PrSCl in P4/nmm, +1.2% shear strain between [110] and [001]
functional: MACE-MPA-0+D3(BJ) (machine-learned potential)
energy relative to the unstrained cell: 0.336 meV/atom
shear stress: 0.402 GPa

ordered In0.25Ga0.75Sb0.75As0.25 in R3m, -2% uniaxial strain along [11-20]
functional: PBEsol
energy relative to the unstrained cell: 2.966 meV/atom
uniaxial stress, positive in tension: -1.654 GPa

ThCu2Sb2 in P-3m1, +2.25% biaxial strain in the (0001) plane
functional: SevenNet-l3i5 (machine-learned potential)
energy relative to the unstrained cell: 5.163 meV/atom
mean in-plane stress, positive in tension: 1.491 GPa

moganite (SiO2) in C2/c, +3% uniaxial strain along [100], other dimensions held
functional: BKS (force field)
remark: doubtful
energy relative to the unstrained cell: 4.849 meV/atom
uniaxial stress, positive in tension: 4.215 GPa

α-YPS in P-1, -1% uniaxial strain along [001]
functional: PET-OMAD-S (machine-learned potential)
energy relative to the unstrained cell: 0.522 meV/atom
uniaxial stress, positive in tension: -1.375 GPa

beta-gallium monosulfide in P6_3/mmc, +4.5% shear strain between [11-20] and [1-100]
functional: PET-MAD-S 1.6+D3(BJ) (machine-learned potential)
energy relative to the unstrained cell: 5.382 meV/atom
shear stress: 1.825 GPa

Sr4Zr3O10 in I4/mmm, +1% uniaxial strain along [110]
functional: rigid-ion Morse (force field)
energy relative to the unstrained cell: 0.870 meV/atom
uniaxial stress, positive in tension: 1.862 GPa

ordered AgCuAl0.5In0.5GaSe2Te2 in C2, -1% biaxial strain in the (100) plane
functional: r²SCAN
energy relative to the unstrained cell: 1.631 meV/atom
mean in-plane stress, positive in tension: -0.943 GPa